DFT results

## I4/mmm Ba2PbO4(001) on Pmn21 Ag3PS4(100)
r²SCAN+rVV10 with HSE06 band edges results
band offset VBM(Ba₂PbO₄) − VBM(Ag₃PS₄): -0.41 eV
band offset CBM(Ba₂PbO₄) − CBM(Ag₃PS₄): -0.29 eV

## PtSb (101̄0)/Cu₂ZnSiTe₄ (001) interface
r²SCAN+rVV10 results
remark: this method failed a lab check: work of separation
work per unit area to separate the interface into two free surfaces: 0.67 J/m2

## amorphous Pr0.6Zr0.4O1.03N0.44 on 4H-SiC
r²SCAN with hybrid band edges results
remark: a learned potential made the glass; this method failed a lab check: barrier for electrons; 4f levels left out
conduction band discontinuity (barrier for electrons): -0.152 eV

## YZn (111) deposited on Mg₂NF (100)
r²SCAN+rVV10 with HSE06 band edges results
remark: this method failed a lab check: a barrier's change between two metals on one substrate
Ec − EF at the interface: 0.78 eV
EF − Ev at the interface: 2.90 eV

## trimolybdenum silicide (100)/molybdenum (100) interface
r²SCAN+rVV10 results
work per unit area to separate the interface into two free surfaces: 5.01 J/m2
smallest cross-interface atomic separation: 2.38 angstrom
ΔΦ (Mo₃Si relative to Mo): 0.06 eV

## interface between Mg₂Y and germanium (111)
r²SCAN with HSE06 band edges results
remark: this method failed its lab check
Ec − EF at the interface: 0.33 eV
EF − Ev at the interface: 0.32 eV

## Cmcm La3TaO7(001) on Pnma YAlO3(001)
r²SCAN+rVV10 results
work per unit area to separate the interface into two free surfaces: 2.07 J/m2
smallest cross-interface atomic separation: 1.91 angstrom
interface dipole: -1.21 eV

## interface between vanadium and β-Ga₂O₃ (100)
DFT (r2SCAN) results
interfacial energy: -4.28 J/m2